{"compound": "InGaAs (In fraction 0.75)–GaAsSb (Sb fraction 0.5) heterointerface on InP(001)", "method": "HSE06 with spin–orbit coupling", "conduction band step from In0.75Ga0.25As to GaAs0.5Sb0.5 [eV]": 0.588, "valence band step from GaAs0.5Sb0.5 to In0.75Ga0.25As [eV]": -0.295, "computed bandgap of In0.75Ga0.25As [eV]": 0.448, "computed bandgap of GaAs0.5Sb0.5 [eV]": 0.741}
{"compound": "InP–InAsP (P fraction 0.1875) heterointerface on InP(001)", "method": "HSE06 with spin–orbit coupling", "conduction band step from InP to InAs0.8125P0.1875 [eV]": -0.383, "valence band step from InAs0.8125P0.1875 to InP [eV]": -0.491, "computed bandgap of InP [eV]": 1.384, "computed bandgap of InAs0.8125P0.1875 [eV]": 0.511}
{"compound": "ZnSSe (Se fraction 0.9375)–MgSTe (Te fraction 0.25) heterointerface on GaAs(001)", "method": "HSE06 with spin–orbit coupling", "conduction band step from ZnS0.0625Se0.9375 to MgS0.75Te0.25 [eV]": 0.485, "valence band step from MgS0.75Te0.25 to ZnS0.0625Se0.9375 [eV]": 0.125, "computed bandgap of ZnS0.0625Se0.9375 [eV]": 2.340, "computed bandgap of MgS0.75Te0.25 [eV]": 2.950}
{"compound": "GeSn (Sn fraction 0.125)–InAlP (In fraction 0.3125) heterointerface on Ge(110)", "method": "HSE06 with spin–orbit coupling", "remark": "this method failed a lab check: barrier for electrons", "conduction band step from Ge0.875Sn0.125 to In0.3125Al0.6875P [eV]": 0.233}
{"compound": "Zn0.8125Cd0.1875S0.625Te0.375/ZnSe on GaAs(110)", "method": "HSE06 with spin–orbit coupling", "conduction band step from Zn0.8125Cd0.1875S0.625Te0.375 to ZnSe [eV]": 0.005, "valence band step from ZnSe to Zn0.8125Cd0.1875S0.625Te0.375 [eV]": 0.439, "computed bandgap of Zn0.8125Cd0.1875S0.625Te0.375 [eV]": 1.874, "computed bandgap of ZnSe [eV]": 2.318}
{"compound": "SiGe (Ge fraction 0.4375)–Si heterointerface on Si(001)", "method": "HSE06 with spin–orbit coupling", "conduction band step from Si0.5625Ge0.4375 to Si [eV]": -0.150, "valence band step from Si to Si0.5625Ge0.4375 [eV]": 0.456, "computed bandgap of Si0.5625Ge0.4375 [eV]": 0.816, "computed bandgap of Si [eV]": 1.123}
{"compound": "Al0.625Ga0.375As0.5625P0.4375–AlGaAs (Al fraction 0.5) heterointerface on GaAs0.8125P0.1875(001)", "method": "HSE06 with spin–orbit coupling", "conduction band step from Al0.625Ga0.375As0.5625P0.4375 to Al0.5Ga0.5As [eV]": 0.221, "valence band step from Al0.5Ga0.5As to Al0.625Ga0.375As0.5625P0.4375 [eV]": -0.287, "computed bandgap of Al0.625Ga0.375As0.5625P0.4375 [eV]": 1.955, "computed bandgap of Al0.5Ga0.5As [eV]": 1.890}
{"compound": "CdMgTe (Cd fraction 0.0625)–Cd0.1875Mg0.8125Se0.1875Te0.8125 heterointerface on Cd0.0625Mg0.9375Te(001)", "method": "HSE06 with spin–orbit coupling", "conduction band step from Cd0.0625Mg0.9375Te to Cd0.1875Mg0.8125Se0.1875Te0.8125 [eV]": -0.304, "valence band step from Cd0.1875Mg0.8125Se0.1875Te0.8125 to Cd0.0625Mg0.9375Te [eV]": -0.072, "computed bandgap of Cd0.0625Mg0.9375Te [eV]": 2.835, "computed bandgap of Cd0.1875Mg0.8125Se0.1875Te0.8125 [eV]": 2.459}